At the DFT (r2SCAN) level, Ti2Rh2In (space group P4/mbm, #127) shows an average Bader volume of Ti of 10.0 Å3, an average Bader volume of Rh of 20.6 Å3 and an average Bader volume of In of 20.2 Å3.

At the r²SCAN+U level, CoV2O6 (space group C2/c, #15) shows an average Bader volume of Co of 9.2 Å3, an average Bader volume of V of 7.4 Å3 and an average Bader volume of O of 15.7 Å3.

At the DFT (r2SCAN) level, Y3NS3 (space group Pnma, #62) shows an average Bader volume of Y of 14.4 Å3, an average Bader volume of N of 16.6 Å3 and an average Bader volume of S of 29.1 Å3.

According to DFT (r2SCAN), Hg2TcF6 (space group P-1, #2) has an average Bader volume of Hg of 24.3 Å3, an average Bader volume of Tc of 10.4 Å3 and an average Bader volume of F of 14.4 Å3.